Crystal	Space group	Theory	Formation energy [eV atom⁻¹]	measured
rhombohedral lithium magnesium phosphate (LiMgPO4)	R3, rhombohedral	DFT-HSE06	-2.7	-
CaAl2SiO6	P21/c	DFT-r2SCAN	-3.3	CaAl2SiO6 (pyroxene, C2/c): formation enthalpy -3293.2 kJ/mol (298 K)